Computed values

When HfCp(NMe2)3 adsorbed on fluorinated monoclinic HfO2(001), with 7.6 bridging F per nm² (undissociated, 0.95 molecules/nm²) is calculated with r2SCAN+rVV10 (remark: one of several forms of this termination; the surface is metastable, as it has a lower form), the deformation energy of the surface is 1.55 eV, the deformation energy of the adsorbate is 3.67 eV, the interaction energy of the deformed adsorbate and surface is -7.51 eV and the nonlocal dispersion term of the adsorption energy is -1.22 eV.

We ran r2SCAN+rVV10 on Al(OiPr)3 adsorbed on bare Cu(111) (undissociated, 0.67 molecules/nm²) and found that its deformation energy of the surface is 0.20 eV, its deformation energy of the adsorbate is 1.31 eV, its interaction energy of the deformed adsorbate and surface is -3.77 eV and its nonlocal dispersion term of the adsorption energy is -0.99 eV.

When Si(OEt)4 adsorbed on hydroxylated α-Al2O3(0001), with 15.3 bridging OH per nm² (undissociated, 0.73 molecules/nm²) is calculated with r2SCAN+rVV10, the deformation energy of the surface is 0.07 eV, the deformation energy of the adsorbate is 0.10 eV, the interaction energy of the deformed adsorbate and surface is -1.29 eV and the nonlocal dispersion term of the adsorption energy is -0.64 eV.

When atomic O adsorbed on Ru(0001), with a quarter layer of O in hcp hollows (2×2) (surface concentration 0.99E14 cm-2) is calculated with r2SCAN+rVV10 (remark: a bond of the surface opens), the deformation energy of the surface is 0.57 eV, the interaction energy of the deformed adsorbate and surface is -5.97 eV, the nonlocal dispersion term of the adsorption energy is -0.13 eV, the zero-point energy change on adsorption is 0.08 eV and the highest harmonic wavenumber of the adsorbate is 542 cm-1.